Compound	Case	Functional	Remark	Charge state with minimum formation energy at the Al$_{0.25}$Ga$_{0.75}$N VBM [e]	Thermodynamically stable charge state at E$_F$ = E$_{CBM}$ in Al$_{0.25}$Ga$_{0.75}$N [e]
O vacancy near the interface of SiO$_2$ on polar Al$_{0.25}$Ga$_{0.75}$N surfaces	1.4 Å into the amorphous SiO2 from interface 1, the metal face, (0001), of Al0.25Ga0.75N against SiO2, at a site bonded to 1 Ga + 2 Si	HISS	one site in one model; shallow levels aren't counted; includes a wider rearrangement of the stack	2	-2
Ga on Si's site near the interface of Si3N4 on the polar faces of Al0.25Ga0.75N	5.6 Å into the amorphous Si3N4 from interface 1, the metal face, (0001), of Al0.25Ga0.75N against Si3N4, at a site bonded to 4 N	TASK	one site in one model; shallow levels aren't counted; includes a wider rearrangement of the stack	1	-1